Computed values

TaVO5(010) slab (space group P21/m), 5.6 Å slab | LDA+U (remark: doubtful: it includes the strain energy of another functional's geometry) | surface formation energy: 0.9 J/m^2